reaction SiBr* → Br* + Si* on Si-terminated hexagonal MoSi2(10-11) by optB88-vdW//rev-vdW-DF2 (remark: not checked against measurements; the surface itself rearranges) -> reaction energy (each species adsorbed separately) -0.27 eV
rhombohedral GeTe, Ge-site Re (Re_Ge) by DFT-HSE06 (remark: a charge may not be stable; this method missed its lab check on levels) -> zero phonon line (electron capture at charge +1) 0.39 eV, relaxation energy (electron capture at charge +1) 0.11 eV, emission peak if radiative (electron capture at charge +1) 0.28 eV, emission width at 300 K (electron capture at charge +1) 0.17 eV
0.5 ML O(3-fold hollow)/Mo(110)-(2×1), C atom (bonded to 3 H and Ga, and to Mo of the surface) of intact adsorbed GaMe3, adsorbed at an areal density of 0.89/nm² by r2SCAN on r2SCAN+rVV10 geometries (remark: at best metastable, as a reacted form is lower) -> Bader charge of C (ground state) -0.55 e, Bader charge of C (with the core hole, counting its charge) -1.26 e, adsorbate's gain of Bader electrons with the core hole (which overstates the charge transfer) 0.47
HfO₂ (polar orthorhombic Pca2₁) doped with Ba on 3.12% of the cation sublattice and charge-balanced by vacancies on 1.56% of O sites, epitaxially strained to the (111) plane of the polar phase at -1% biaxial strain, in its own lowest-energy orientation, single Hf₃₁BaO₆₃ SQS by r2SCAN+rVV10 -> mean Bader charge of Ba 1.52 e, mean Bader charge of Hf 2.72 e, mean Bader charge of O -1.36 e
hexagonal La2O3 in P-3m1, vacancy of O, charge 0, on the O site with 6 La at 2.73 Å, atom: O with 4 La at 2.34 to 2.44 Å, 5.1 Å from the defect by r2SCAN ΔSCF (remark: such values missed their lab check) -> core-level O 1s binding-energy shift (relative to the same site in the perfect crystal) 0.04 eV, core-level O 1s binding-energy shift (relative to the mean over O's sites in the perfect crystal) 0.17 eV, initial-state part of the O 1s shift (relative to the same site in the perfect crystal) 0.06 eV, final-state (screening) part of the O 1s shift (relative to the same site in the perfect crystal) -0.02 eV
the reaction 5 Al(CH3)3(g) + TiF4(g) → TiAl(s) + 4 Al(CH3)2F(g) + 7 CH3(g) by r2SCAN+rVV10//rev-vdW-DF2 (remark: this method missed its lab check, putting depositions too far uphill) -> electronic reaction energy 10.58 eV, reaction free energy with each gas at 1 bar (200 °C) 6.73 eV, reaction free energy with each gas at 1 bar (300 °C) 6.04 eV, reaction free energy with each gas at 1 bar (400 °C) 5.36 eV
bare TiN(100), C atom (bonded to N and 2 C; 4.2 Å above the adsorbate-free surface's top heavy atom) of intact adsorbed benzotriazole, coverage 0.86 per nm² by r2SCAN+rVV10 -> bond length C-N 1.36 Å, shortest bond length C-C 1.39 Å, longest bond length C-C 1.41 Å
bare, unpassivated (10-10) AlN, O atom (bonded to C, and to Al of the surface; one of 2 alike) of intact adsorbed CO2, adsorbed at an areal density of 1.08/nm² by r2SCAN ΔSCF on r2SCAN+rVV10 geometries (remark: not checked against measurements) -> core-level O 1s binding-energy shift (relative to O bonded to C in gaseous CO2) -4.32 eV, initial-state part of the O 1s shift (relative to O bonded to C in gaseous CO2) -1.63 eV, final-state (screening) part of the O 1s shift (relative to O bonded to C in gaseous CO2) -2.69 eV